Relaxed structures from a DFT study of interstitial O near the interface of SiO2 on the polar faces of 4H-SiC

They can include metastable forms and reference structures, such as a clean host or a free molecule. Learned potentials proposed many of the starting structures, and made any amorphous part.

A periodic cell (C91H8O64Si120, charge -1, net moment 1 μB), relaxed in r2SCAN:
283
Lattice="11.0972 0 0 -0.4268 11.089 0 -0.8096 0.6209 25.9901" pbc="T T T"
C 4.066 4.633 0.5
C 4.939 1.632 0.64
C 3.176 7.622 0.621
C 7.968 1.039 0.73
C 0.978 5.299 0.723
C 6.163 6.859 0.693
C 8.28 9.025 0.692
C 10.858 0.107 0.758
C 1.892 2.38 0.752
C 10.02 3.05 0.781
C 7.04 3.887 0.771
C 9.19 6.065 0.809
C 0.189 8.286 0.796
C 5.311 9.813 0.775
C 2.325 10.557 0.752
Si 3.633 2.896 1.23
Si 2.76 5.85 1.169
Si 6.603 2.173 1.343
Si 5.744 5.127 1.29
Si 7.859 7.319 1.346
Si 4.884 8.082 1.327
Si 1.902 8.815 1.337
Si 7.04 10.318 1.266
Si 1.466 0.658 1.374
Si 0.612 3.576 1.38
Si 8.744 4.315 1.387
Si -0.219 6.582 1.431
Si 9.988 9.496 1.371
Si 4.041 11.04 1.355
Si 9.64 1.362 1.49
C 2.758 5.84 3.122
C 6.602 2.149 3.228
C 3.628 2.896 3.156
C 5.736 5.108 3.189
C 7.883 7.315 3.227
C 4.886 8.068 3.21
C 1.913 8.801 3.224
C 7.041 10.309 3.185
C 4.043 11.033 3.233
C 1.476 0.666 3.252
C 9.609 1.386 3.323
C 0.626 3.607 3.256
C 8.743 4.354 3.258
C -0.214 6.568 3.283
C 10.007 9.517 3.251
Si 5.317 3.384 3.841
Si 2.347 4.122 3.821
Si 4.457 6.337 3.824
Si 6.6 8.566 3.834
Si 6.179 0.428 3.858
Si 3.193 1.176 3.852
Si 0.218 1.893 3.917
Si 8.306 2.63 3.889
Si 10.452 4.84 3.892
Si 7.446 5.591 3.855
Si 1.504 7.068 3.851
Si 9.589 7.799 3.885
Si 3.615 9.303 3.86
Si 0.627 10.023 3.874
Si 8.734 10.749 3.894
C 6.18 0.418 5.748
C 5.321 3.379 5.74
C 2.349 4.122 5.732
C 7.45 5.592 5.744
C 4.464 6.338 5.727
C 1.5 7.068 5.746
C 6.601 8.56 5.732
C 3.195 1.172 5.75
C 0.209 1.895 5.788
C 8.305 2.631 5.767
C 10.449 4.845 5.768
C 9.593 7.802 5.764
C 3.618 9.3 5.75
C 0.632 10.027 5.763
C 8.733 10.755 5.771
Si 1.494 0.668 6.398
Si 9.588 1.397 6.391
Si 6.594 2.14 6.385
Si 3.62 2.892 6.39
Si 0.644 3.625 6.389
Si 8.735 4.358 6.383
Si 5.741 5.106 6.371
Si 2.772 5.84 6.386
Si -0.212 6.573 6.38
Si 7.876 7.32 6.372
Si 4.895 8.063 6.372
Si 1.918 8.796 6.386
Si 10.02 9.529 6.39
Si 7.024 10.276 6.391
Si 4.047 11.024 6.387
C 7.877 7.324 8.247
C 1.495 0.673 8.278
C 9.588 1.398 8.26
C 6.59 2.134 8.266
C 3.621 2.888 8.285
C 0.646 3.626 8.265
C 8.738 4.355 8.255
C 5.742 5.106 8.255
C 2.771 5.838 8.28
C -0.21 6.575 8.256
C 4.897 8.061 8.261
C 1.919 8.796 8.268
C 10.022 9.533 8.26
C 7.022 10.278 8.272
C 4.046 11.02 8.277
Si 7.88 0.915 8.913
Si 4.889 1.652 8.943
Si 1.916 2.405 8.934
Si 10.037 3.119 8.883
Si 7.016 3.861 8.877
Si 4.049 4.608 8.932
Si 1.064 5.343 8.92
Si 9.167 6.093 8.867
Si 6.173 6.829 8.899
Si 3.198 7.564 8.919
Si 0.208 8.302 8.893
Si 8.309 9.049 8.895
Si 5.318 9.783 8.92
Si 2.342 10.523 8.912
Si -0.647 11.263 8.891
C 7.009 3.85 10.738
C 9.164 6.087 10.727
C 7.883 0.916 10.804
C 1.912 2.418 10.837
C 10.045 3.106 10.75
C 4.058 4.612 10.839
C 1.065 5.342 10.819
C 6.175 6.832 10.788
C 3.202 7.567 10.82
C 0.207 8.299 10.768
C 8.31 9.054 10.775
C 5.316 9.782 10.819
C 2.338 10.525 10.794
C -0.642 11.265 10.757
C 4.883 1.648 10.859
Si 8.735 4.332 11.284
Si 1.481 0.677 11.407
Si 9.608 1.394 11.422
Si 5.793 5.1 11.431
Si -0.238 6.571 11.393
Si 7.892 7.317 11.384
Si 1.905 8.802 11.417
Si 10.03 9.546 11.38
Si 7.028 10.281 11.435
Si 6.609 2.148 11.464
Si 3.611 2.901 11.513
Si 0.603 3.632 11.491
Si 2.775 5.843 11.465
Si 4.909 8.06 11.472
Si 4.028 10.997 11.482
C 8.722 4.276 13.055
C 7.909 7.326 13.243
C 10.036 9.554 13.24
C 1.484 0.688 13.255
C 9.621 1.372 13.302
C 5.842 5.105 13.316
C -0.254 6.567 13.255
C 1.889 8.805 13.289
C 7.02 10.284 13.319
C 6.614 2.139 13.362
C 0.559 3.65 13.445
C 2.79 5.861 13.367
C 4.923 8.057 13.413
C 4.017 10.973 13.402
C 3.604 2.925 13.468
Si 9.615 7.827 13.834
Si 7.675 5.55 13.886
Si 4.556 6.301 13.942
Si 1.428 7.084 13.884
Si 6.673 8.544 13.95
Si 0.623 10.055 13.878
Si 8.748 10.767 13.891
Si 6.161 0.426 13.967
Si 3.163 1.15 13.963
Si 0.197 1.879 13.982
Si 8.387 2.652 13.961
Si 5.388 3.409 13.973
Si 10.217 4.894 13.951
Si 3.559 9.218 14.035
Si 2.255 4.19 14.053
C 8.947 5.378 15.293
H 1.255 7.147 15.331
O 8.724 2.809 15.483
O 9.588 8.03 15.462
O 0.674 10.209 15.527
O 8.735 10.549 15.532
O 6.032 0.445 15.587
O 2.949 1.022 15.592
O 0.429 1.65 15.621
O 5.507 3.622 15.61
O 4.766 6.166 15.577
O 7.007 8.57 15.585
O 2.004 4.475 15.67
O 3.327 8.933 15.657
Si 8.499 9.046 16.114
Si 1.509 0.555 16.212
H 8.973 5.542 16.36
Si 5.178 4.909 16.531
H 10.034 1.768 16.833
Si 2.389 5.127 17.106
O 2.406 6.744 17.104
Si 3.056 8.234 17.111
Si 6.103 0.741 17.161
O 3.869 4.566 17.427
O 7.207 1.832 17.505
O 4.715 1.384 17.741
O 6.253 5.293 17.671
O 8.736 8.972 17.691
O 9.88 1.528 17.764
O 4.506 8.136 17.809
O 1.204 11.51 17.817
O 5.988 10.386 17.854
O 2.075 9.107 18.065
Si 8.537 2.187 18.327
O 1.487 4.582 18.338
O 8.705 3.8 18.525
Si 5.535 9.049 18.64
O 8.921 6.503 18.731
Si 8.368 8.015 18.934
Si 1.465 10.337 18.925
O 6.758 8.078 19.05
Si 4.499 2.192 19.134
O 2.942 2.582 19.324
Si 5.844 5.019 19.253
O 5.436 3.463 19.388
Si 8.661 5.084 19.493
O 0.053 10.03 19.644
Si 1.845 3.702 19.661
H 4.794 5.909 19.741
O 8.238 1.478 19.772
O 4.82 9.527 19.998
O 7.182 5.218 20.147
O 0.477 3.02 20.205
O 2.488 10.674 20.165
O 4.964 1.154 20.282
O 9.018 8.635 20.269
O 9.752 4.894 20.672
Si 4.042 10.761 20.665
Si 10.082 9.717 20.812
O 2.41 4.649 20.887
Si 8.682 1.19 21.274
Si -0.556 3.631 21.308
O 9.275 11.013 21.346
O 9.504 2.501 21.78
O 1.055 6.714 21.754
O -0.238 9.034 22.065
O 7.348 0.934 22.194
Si 1.638 5.257 22.178
O 4.507 10.676 22.222
O 0.385 4.247 22.507
Si 0.192 7.652 22.75
Si 5.624 11.526 23.05
O 9.967 6.807 23.203
O 2.526 5.516 23.512
O 5.23 1.573 23.831
O 1.14 7.93 24.044
O 8.838 4.464 24.1
O 4.107 3.701 24.218
O 9.785 2.037 24.329
O 5.083 5.988 24.306
O 3.939 8.178 24.264
O 6.681 8.245 24.275
O 2.399 10.117 24.333
O 8.713 10.378 24.331
O 6.164 10.652 24.289
O 0.007 11.231 24.331
O 2.627 1.583 24.363
Si 9.599 5.881 24.467
Si 3.678 5.177 24.603
Si 4.082 2.204 24.745
Si 5.325 7.511 24.816
Si 2.445 8.56 24.762
Si 7.318 9.673 24.828
Si 1.507 11.318 24.901
Si 9.641 11.625 24.885
Si 8.808 3.124 25.044
O 7.456 2.141 25.32
O -0.085 5.667 25.281
O 8.556 6.766 25.351
H 1.001 3.013 25.647
H 6.262 4.497 25.666
H -0.64 8.858 25.691
H 4.471 10.445 25.672

A periodic cell (C91H8O64Si120, charge +2), relaxed in r2SCAN:
283
Lattice="11.0972 0 0 -0.4268 11.089 0 -0.8096 0.6209 25.9901" pbc="T T T"
C 4.048 4.642 0.499
C 4.918 1.641 0.644
C 3.159 7.631 0.621
C 7.948 1.046 0.731
C 0.96 5.307 0.722
C 6.146 6.869 0.695
C 8.264 9.032 0.699
C 10.837 0.117 0.759
C 1.873 2.389 0.754
C 9.999 3.057 0.781
C 7.021 3.896 0.774
C 9.171 6.072 0.811
C 0.17 8.295 0.799
C 5.291 9.822 0.78
C 2.305 10.566 0.752
Si 3.613 2.906 1.223
Si 2.742 5.86 1.158
Si 6.582 2.181 1.337
Si 5.726 5.136 1.282
Si 7.841 7.326 1.343
Si 4.865 8.09 1.322
Si 1.884 8.824 1.33
Si 7.021 10.327 1.26
Si 1.446 0.667 1.367
Si 0.592 3.585 1.373
Si 8.725 4.323 1.382
Si -0.237 6.591 1.426
Si 9.97 9.505 1.367
Si 4.02 11.049 1.351
Si 9.62 1.371 1.486
C 2.738 5.849 3.125
C 6.583 2.159 3.233
C 3.607 2.906 3.16
C 5.717 5.118 3.192
C 7.864 7.324 3.233
C 4.867 8.077 3.215
C 1.893 8.811 3.226
C 7.022 10.318 3.191
C 4.023 11.043 3.237
C 1.456 0.676 3.255
C 9.589 1.396 3.328
C 0.605 3.616 3.26
C 8.723 4.363 3.263
C -0.234 6.577 3.287
C 9.987 9.528 3.257
Si 6.159 0.437 3.849
Si 3.172 1.185 3.841
Si 5.298 3.394 3.83
Si 2.326 4.132 3.81
Si 7.426 5.6 3.845
Si 4.437 6.346 3.812
Si 1.484 7.078 3.839
Si 6.581 8.577 3.825
Si 3.595 9.313 3.849
Si 0.198 1.903 3.909
Si 8.286 2.64 3.881
Si 10.433 4.85 3.883
Si 9.57 7.81 3.877
Si 0.608 10.033 3.864
Si 8.715 10.76 3.888
C 5.301 3.388 5.743
C 2.326 4.131 5.737
C 4.444 6.347 5.73
C 1.478 7.08 5.748
C 6.582 8.571 5.737
C 6.16 0.429 5.754
C 3.173 1.18 5.752
C 0.189 1.905 5.795
C 8.286 2.641 5.776
C 10.429 4.856 5.776
C 7.432 5.602 5.751
C 9.574 7.815 5.77
C 3.596 9.312 5.753
C 0.611 10.037 5.768
C 8.715 10.768 5.781
Si 1.472 0.675 6.385
Si 9.57 1.409 6.383
Si 6.575 2.151 6.371
Si 3.6 2.898 6.367
Si 0.622 3.634 6.378
Si 8.716 4.369 6.369
Si 5.721 5.114 6.353
Si 2.749 5.851 6.365
Si -0.232 6.585 6.365
Si 7.858 7.333 6.355
Si 4.873 8.075 6.352
Si 1.896 8.806 6.371
Si 10.002 9.541 6.38
Si 7.004 10.287 6.378
Si 4.026 11.035 6.372
C 1.471 0.678 8.286
C 9.569 1.413 8.279
C 6.574 2.147 8.278
C 3.602 2.892 8.279
C 0.622 3.634 8.282
C 8.719 4.369 8.268
C 5.721 5.114 8.261
C 2.746 5.851 8.274
C -0.232 6.588 8.264
C 7.859 7.337 8.254
C 4.873 8.076 8.257
C 1.896 8.806 8.274
C 10.004 9.547 8.277
C 7.004 10.292 8.281
C 4.026 11.033 8.282
Si 9.149 6.106 8.848
Si 7.863 0.926 8.903
Si 4.872 1.662 8.925
Si 1.901 2.405 8.907
Si 10.01 3.133 8.879
Si 7.002 3.872 8.859
Si 4.014 4.614 8.89
Si 1.043 5.357 8.899
Si 6.147 6.848 8.862
Si 3.176 7.576 8.898
Si 0.189 8.312 8.887
Si 8.29 9.064 8.876
Si 5.297 9.796 8.903
Si 2.324 10.531 8.899
Si -0.668 11.275 8.89
C 9.144 6.107 10.744
C 7.869 0.93 10.823
C 1.906 2.41 10.823
C 10.013 3.129 10.799
C 7 3.87 10.758
C 4.006 4.614 10.809
C 1.042 5.352 10.82
C 6.146 6.851 10.769
C 3.179 7.578 10.815
C 0.185 8.306 10.79
C 8.291 9.076 10.784
C 5.298 9.798 10.819
C 2.323 10.531 10.796
C -0.666 11.28 10.791
C 4.872 1.662 10.875
Si 8.717 4.373 11.278
Si 5.718 5.113 11.317
Si 7.862 7.35 11.317
Si 1.474 0.676 11.396
Si 9.585 1.404 11.428
Si 6.594 2.157 11.44
Si 0.621 3.624 11.433
Si 2.748 5.862 11.444
Si -0.249 6.58 11.389
Si 4.878 8.083 11.448
Si 1.891 8.813 11.411
Si 10.012 9.552 11.386
Si 7.001 10.293 11.429
Si 3.593 2.907 11.495
Si 4.011 11.005 11.474
C 8.7 4.384 13.183
C 5.727 5.111 13.219
C 7.87 7.351 13.248
C 1.484 0.675 13.255
C -0.27 6.558 13.308
C 1.873 8.814 13.29
C 10.013 9.551 13.263
C 7.005 10.298 13.324
C 9.6 1.409 13.398
C 6.618 2.165 13.404
C 0.606 3.605 13.368
C 2.76 5.875 13.359
C 4.894 8.079 13.396
C 4.008 10.989 13.403
C 3.597 2.932 13.482
Si 7.425 5.631 13.479
Si 8.347 2.692 13.845
Si 10.385 4.838 13.853
Si 4.496 6.345 13.922
Si 1.434 7.11 13.912
Si 9.593 7.828 13.85
Si 0.617 10.051 13.892
Si 8.722 10.744 13.931
Si 6.142 0.412 13.984
Si 3.161 1.151 13.975
Si 0.248 1.85 13.975
Si 5.356 3.424 13.971
Si 2.264 4.205 14.05
Si 6.61 8.579 13.964
Si 3.538 9.236 14.047
H 1.25 7.176 15.356
O 8.956 3.233 15.532
O 4.787 6.178 15.531
O 9.481 7.908 15.475
O 0.655 10.222 15.533
O 6.043 0.427 15.592
O 2.941 1.037 15.6
O 0.416 1.662 15.637
O 5.643 3.7 15.57
C 9.83 4.142 15.601
O 1.909 4.504 15.645
O 6.959 8.566 15.583
O 8.728 10.5 15.561
O 3.316 8.939 15.655
Si 8.453 8.997 16.15
Si 1.521 0.549 16.241
Si 5.188 4.944 16.523
H 10.206 4.314 16.616
H 10.284 1.597 17.077
Si 2.379 5.127 17.094
O 2.442 6.74 17.082
Si 3.067 8.246 17.13
Si 6.183 0.717 17.173
O 7.394 1.763 17.344
O 3.856 4.515 17.317
O 4.83 1.413 17.739
O 6.243 5.335 17.663
O 8.728 8.933 17.705
O 4.529 8.159 17.792
O 1.201 11.506 17.832
O 6.064 10.369 17.858
O 9.958 1.483 17.976
O 2.069 9.11 18.059
O 1.482 4.57 18.311
Si 8.557 2.141 18.406
O 8.71 3.772 18.48
O 8.925 6.46 18.687
Si 5.558 9.046 18.661
Si 8.372 7.966 18.959
Si 1.456 10.323 18.956
Si 4.528 2.198 19.137
O 6.76 8.045 19.061
O 2.972 2.607 19.264
O 5.476 3.469 19.338
Si 5.861 5.031 19.263
Si 8.684 5.057 19.486
O 0.037 10.011 19.639
Si 1.861 3.701 19.659
H 4.794 5.903 19.741
O 8.11 1.483 19.807
O 4.823 9.55 19.986
O 7.209 5.204 20.135
O 0.506 2.993 20.186
O 2.487 10.671 20.171
O 4.952 1.161 20.288
O 9.042 8.569 20.277
O 9.784 4.85 20.635
Si 4.038 10.766 20.687
Si 10.072 9.69 20.822
O 2.415 4.665 20.861
Si 8.644 1.167 21.299
Si -0.526 3.594 21.304
O 9.219 10.98 21.289
O 9.517 2.466 21.739
O 1.034 6.708 21.743
O -0.241 9.037 22.075
O 7.332 0.931 22.229
Si 1.64 5.262 22.17
O 4.504 10.671 22.231
O 0.405 4.222 22.489
Si 0.184 7.646 22.757
Si 5.604 11.524 23.085
O 9.954 6.803 23.198
O 2.526 5.525 23.496
O 5.202 1.574 23.838
O 1.134 7.921 24.044
O 8.821 4.469 24.095
O 4.092 3.708 24.218
O 9.756 2.042 24.317
O 5.073 5.995 24.309
O 3.928 8.189 24.265
O 6.673 8.248 24.275
O 2.378 10.124 24.329
O 8.692 10.386 24.327
O 6.139 10.652 24.32
O -0.015 11.239 24.329
O 2.601 1.594 24.365
Si 9.579 5.886 24.468
Si 3.669 5.186 24.598
Si 4.055 2.214 24.748
Si 5.313 7.519 24.813
Si 2.433 8.569 24.758
Si 7.306 9.673 24.833
Si 1.485 11.325 24.896
Si 9.619 11.633 24.882
Si 8.785 3.131 25.04
O 7.434 2.146 25.324
O -0.104 5.67 25.283
O 8.54 6.773 25.354
H 0.981 3.022 25.649
H 6.244 4.505 25.668
H -0.661 8.868 25.693
H 4.449 10.452 25.678

A periodic cell (C91H8O64Si120, charge +2), relaxed in r2SCAN:
283
Lattice="11.0972 0 0 -0.4268 11.089 0 -0.8096 0.6209 25.9901" pbc="T T T"
C 4.051 4.641 0.496
C 4.921 1.641 0.643
C 3.162 7.631 0.619
C 7.951 1.046 0.73
C 0.963 5.308 0.721
C 6.149 6.869 0.693
C 8.267 9.032 0.697
C 10.84 0.117 0.758
C 1.876 2.389 0.754
C 10.002 3.058 0.78
C 7.024 3.896 0.771
C 9.174 6.072 0.811
C 0.174 8.295 0.797
C 5.294 9.822 0.779
C 2.308 10.566 0.751
Si 3.616 2.906 1.221
Si 2.746 5.86 1.156
Si 6.586 2.181 1.336
Si 5.729 5.136 1.28
Si 7.844 7.327 1.341
Si 4.869 8.09 1.321
Si 1.887 8.824 1.329
Si 7.024 10.327 1.258
Si 1.449 0.667 1.366
Si 0.595 3.586 1.371
Si 8.728 4.323 1.381
Si -0.234 6.591 1.425
Si 9.973 9.505 1.366
Si 4.024 11.049 1.35
Si 9.623 1.371 1.485
C 2.744 5.85 3.122
C 6.587 2.159 3.232
C 3.612 2.906 3.159
C 5.722 5.118 3.19
C 7.868 7.325 3.231
C 4.872 8.078 3.213
C 1.898 8.812 3.225
C 7.026 10.319 3.189
C 4.028 11.043 3.236
C 1.46 0.676 3.254
C 9.593 1.396 3.326
C 0.61 3.617 3.258
C 8.727 4.363 3.261
C -0.229 6.578 3.285
C 9.992 9.528 3.255
Si 6.164 0.438 3.849
Si 3.177 1.186 3.84
Si 5.303 3.394 3.829
Si 2.332 4.133 3.807
Si 7.431 5.601 3.844
Si 4.443 6.347 3.811
Si 1.489 7.079 3.837
Si 6.586 8.578 3.825
Si 3.601 9.313 3.849
Si 0.202 1.903 3.907
Si 8.291 2.64 3.88
Si 10.437 4.851 3.88
Si 9.574 7.811 3.876
Si 0.612 10.033 3.863
Si 8.719 10.76 3.886
C 5.309 3.39 5.743
C 2.334 4.132 5.733
C 7.438 5.604 5.75
C 4.453 6.349 5.729
C 1.486 7.081 5.745
C 6.588 8.573 5.737
C 6.166 0.43 5.755
C 3.178 1.181 5.753
C 0.194 1.905 5.792
C 8.292 2.642 5.774
C 10.435 4.858 5.772
C 9.579 7.816 5.769
C 3.604 9.312 5.753
C 0.616 10.037 5.767
C 8.719 10.768 5.779
Si 1.477 0.675 6.382
Si 9.574 1.408 6.379
Si 6.581 2.152 6.373
Si 3.608 2.9 6.366
Si 0.63 3.635 6.37
Si 8.721 4.371 6.365
Si 5.728 5.116 6.356
Si 2.759 5.852 6.362
Si -0.225 6.588 6.36
Si 7.862 7.335 6.356
Si 4.881 8.075 6.355
Si 1.904 8.807 6.368
Si 10.005 9.543 6.38
Si 7.011 10.288 6.382
Si 4.032 11.035 6.372
C 1.475 0.678 8.285
C 9.574 1.411 8.273
C 6.582 2.148 8.28
C 3.611 2.896 8.277
C 0.632 3.635 8.271
C 8.727 4.37 8.264
C 5.732 5.116 8.263
C 2.76 5.853 8.272
C -0.224 6.593 8.258
C 7.863 7.339 8.252
C 4.884 8.076 8.262
C 1.906 8.809 8.27
C 10.006 9.55 8.278
C 7.011 10.291 8.287
C 4.033 11.033 8.281
Si 9.153 6.113 8.839
Si 7.87 0.926 8.906
Si 4.878 1.662 8.923
Si 1.912 2.405 8.894
Si 10.02 3.129 8.862
Si 7.008 3.875 8.862
Si 4.029 4.617 8.899
Si 1.056 5.36 8.88
Si 6.158 6.846 8.879
Si 3.187 7.579 8.898
Si 0.198 8.322 8.873
Si 8.293 9.059 8.891
Si 5.305 9.796 8.908
Si 2.331 10.534 8.898
Si -0.666 11.278 8.892
C 9.155 6.114 10.729
C 7.874 0.93 10.831
C 1.921 2.405 10.813
C 10.028 3.125 10.771
C 7.011 3.87 10.764
C 4.031 4.617 10.817
C 1.057 5.357 10.802
C 6.158 6.846 10.787
C 3.19 7.582 10.816
C 0.198 8.329 10.775
C 8.293 9.059 10.8
C 5.305 9.799 10.825
C 2.328 10.539 10.796
C -0.667 11.285 10.8
C 4.875 1.662 10.866
Si 8.734 4.377 11.246
Si -0.237 6.607 11.32
Si 1.475 0.677 11.401
Si 9.585 1.415 11.435
Si 6.59 2.158 11.437
Si 0.639 3.617 11.373
Si 5.747 5.116 11.375
Si 2.77 5.862 11.437
Si 7.865 7.326 11.378
Si 1.905 8.821 11.408
Si 10.008 9.556 11.39
Si 7.011 10.287 11.439
Si 3.606 2.912 11.492
Si 4.893 8.08 11.458
Si 4.017 11.008 11.475
C 8.764 4.367 13.117
C 1.473 0.687 13.261
C 5.77 5.101 13.254
C -0.242 6.597 13.259
C 7.881 7.3 13.287
C 1.883 8.826 13.287
C 10.015 9.555 13.268
C 7.011 10.292 13.337
C 9.586 1.429 13.446
C 6.596 2.17 13.382
C 0.631 3.609 13.364
C 2.78 5.878 13.351
C 4.907 8.076 13.409
C 4.008 10.992 13.404
C 3.587 2.93 13.475
Si 10.458 4.867 13.503
Si 8.31 2.711 13.826
Si 7.493 5.553 13.803
Si 4.524 6.333 13.928
Si 1.462 7.119 13.894
Si 9.582 7.832 13.851
Si 0.616 10.057 13.895
Si 8.722 10.746 13.948
Si 6.144 0.414 13.983
Si 3.157 1.151 13.978
Si 0.234 1.863 13.997
Si 5.331 3.43 13.972
Si 2.284 4.216 14.05
Si 6.635 8.557 13.977
Si 3.549 9.236 14.051
H 1.229 7.171 15.33
O 8.344 3.495 15.487
O 9.512 7.904 15.483
O 0.649 10.232 15.535
O 6.037 0.443 15.59
O 2.941 1.033 15.603
O 0.43 1.689 15.647
O 5.527 3.688 15.601
O 1.917 4.505 15.637
C 7.949 4.698 15.558
O 4.747 6.183 15.554
O 6.974 8.549 15.603
O 8.736 10.489 15.574
O 3.303 8.935 15.657
Si 1.516 0.557 16.246
Si 8.47 8.985 16.159
Si 5.096 4.946 16.554
H 8.035 5.122 16.561
H 10.373 1.828 17.137
Si 2.309 5.134 17.105
O 2.378 6.748 17.082
Si 3.036 8.241 17.13
Si 6.161 0.717 17.175
O 7.383 1.745 17.358
O 3.786 4.541 17.38
O 4.814 1.43 17.737
O 6.169 5.326 17.69
O 8.728 8.922 17.717
O 4.496 8.134 17.798
O 1.189 11.512 17.838
O 6.013 10.361 17.855
O 9.961 1.534 17.957
O 2.053 9.118 18.059
O 1.418 4.564 18.318
Si 8.549 2.148 18.406
O 8.643 3.782 18.485
O 8.877 6.452 18.694
Si 5.521 9.036 18.659
Si 8.347 7.967 18.97
Si 1.433 10.325 18.959
Si 4.493 2.193 19.143
O 6.735 8.052 19.061
O 2.935 2.596 19.258
Si 5.813 5.027 19.303
O 5.432 3.467 19.376
Si 8.646 5.053 19.506
O 0.009 10.006 19.63
Si 1.824 3.692 19.656
O 8.121 1.464 19.8
H 4.755 5.906 19.786
O 4.783 9.533 19.986
O 0.477 2.981 20.198
O 7.171 5.208 20.157
O 2.453 10.664 20.185
O 4.921 1.146 20.283
O 9.021 8.56 20.291
O 9.752 4.84 20.644
Si 4.009 10.753 20.691
Si 10.059 9.682 20.825
O 2.392 4.651 20.856
Si 8.635 1.157 21.3
Si -0.55 3.588 21.315
O 9.212 10.973 21.302
O 1.031 6.703 21.742
O 9.493 2.461 21.752
O -0.24 9.033 22.07
O 7.314 0.919 22.217
Si 1.628 5.253 22.169
O 4.488 10.661 22.231
O 0.386 4.223 22.493
Si 0.185 7.643 22.756
Si 5.592 11.514 23.08
O 9.954 6.804 23.199
O 2.522 5.512 23.491
O 5.197 1.567 23.835
O 1.139 7.921 24.04
O 8.822 4.469 24.095
O 4.101 3.707 24.218
O 9.761 2.043 24.319
O 5.071 5.996 24.303
O 3.931 8.192 24.262
O 6.676 8.246 24.273
O 2.38 10.126 24.328
O 8.691 10.389 24.326
O 6.136 10.646 24.316
O -0.014 11.237 24.328
O 2.599 1.597 24.365
Si 9.58 5.885 24.468
Si 3.669 5.183 24.594
Si 4.056 2.213 24.747
Si 5.315 7.519 24.81
Si 2.436 8.57 24.756
Si 7.306 9.673 24.831
Si 1.486 11.326 24.895
Si 9.621 11.633 24.881
Si 8.787 3.131 25.04
O 7.436 2.145 25.322
O -0.101 5.67 25.282
O 8.542 6.773 25.354
H 0.985 3.022 25.648
H 6.247 4.505 25.666
H -0.656 8.869 25.691
H 4.451 10.453 25.677
